With dielectric-dependent range-separated hybrid r2SCAN, we obtain for an adatom of Sb on free-standing monolayer 1T-PtS2 (remark: a charge is only barely stable) a stable defect charge q (E_F = midgap) of 0.00 e, an upper limit of the stable charge-state range of 2 e and a most negative stable charge state of -1 e.